Relaxed structures from a DFT study of the aqueous cleavage of the Ga-O bond of Ga(OH)F(H2O)-OGa(OH)2(H2O) (a cluster model of Ga2O3) by acid hydrolysis with H3O⁺; 3 further explicit waters, hydrolysis

They can include metastable forms and fragments. Learned potentials proposed many of the starting structures.

The products' complex (1 F, 2 Ga, 16 H and 10 O atoms, charge +1, singlet), relaxed in B3LYP-D4 in a continuum of water:
29
pbc="F F F"
O 1.829 0.048 1.627
Ga 2.502 1.261 0.373
O 4.212 1.75 0.849
O 2.313 0.426 -1.29
O 1.259 2.664 0.329
Ga -1.502 -0.024 -0.446
O 0.091 -0.825 -1.314
O -0.935 1.866 -0.6
F -2.473 0.11 -2.021
O 0.006 -3.303 -0.101
O -2.293 -1.897 -0.133
O -0.658 -0.229 1.341
O -3.143 0.663 0.648
H 2.306 -0.796 1.648
H 4.609 2.346 0.196
H 0.289 -1.726 -0.968
H 2.425 1.032 -2.037
H 0.974 -0.296 -1.326
H 1.179 3.14 1.17
H -0.989 2.208 -1.506
H 0.455 -3.437 0.749
H -3.899 0.052 0.682
H 0.111 -4.139 -0.584
H -0.034 2.2 -0.188
H -1.578 -2.582 -0.049
H 0.374 -0.138 1.448
H -1.075 0.296 2.042
H -2.858 -2.18 -0.872
H -3.499 1.512 0.332

The reactants' complex (1 F, 2 Ga, 16 H and 10 O atoms, charge +1, singlet), relaxed in B3LYP-D4 in a continuum of water:
29
pbc="F F F"
O -2.119 3.133 0.066
Ga -1.407 1.463 0.178
O -2.276 -0.013 -0.537
O -1.272 1.188 2.078
O 0.287 1.195 -0.592
Ga 1.061 -0.123 -1.951
O 1.377 -1.408 -0.504
O -0.799 -0.223 -2.631
F 1.452 -1.424 -3.24
O 2.403 1.018 -2.478
O 2.501 -0.315 1.658
O -0.013 -0.884 2.71
O -0.956 -2.165 0.458
H -2.185 3.436 -0.852
H -3.242 0.059 -0.568
H -0.726 0.344 2.39
H -0.986 1.957 2.6
H 0.509 -1.785 -0.16
H -0.928 -1.006 -3.192
H -1.518 -0.217 -1.914
H 2.354 1.881 -2.045
H 0.922 -0.714 2.455
H 0.986 1.707 -0.158
H 3.323 -0.717 1.981
H 2.693 0.633 1.568
H -0.352 -1.495 2.014
H -1.344 -3.036 0.288
H 1.831 -1.002 0.287
H -1.58 -1.488 0.09

The reactants' complex (1 F, 2 Ga, 16 H and 10 O atoms, charge +1, singlet), relaxed in B3LYP-D4 in a continuum of water:
29
pbc="F F F"
O -0.272 1.659 2.079
Ga -1.373 0.22 1.671
O -1.922 -0.733 3.129
O -2.649 0.611 0.356
O -0.139 -0.714 0.548
Ga 0.708 0.061 -1.057
O -0.868 1.32 -1.41
O -0.239 -1.367 -2.131
F 1.56 0.708 -2.569
O 1.489 1.49 0.15
O 3.683 0.142 1.111
O 2.276 -1.221 -0.728
O -2.755 -1.452 -1.429
H -0.75 2.489 2.219
H -2.66 -1.322 2.912
H 4.604 0.396 0.94
H -3.411 1.137 0.642
H -0.63 2.26 -1.352
H -0.189 -1.216 -3.089
H -1.224 -1.441 -1.894
H 0.856 1.679 0.919
H -0.316 -1.663 0.467
H 2.333 1.191 0.565
H 3.66 -0.147 2.038
H -1.659 1.181 -0.8
H 2.804 -1.379 -1.528
H 2.907 -0.867 -0.045
H -2.989 -2.277 -0.976
H -2.832 -0.743 -0.741
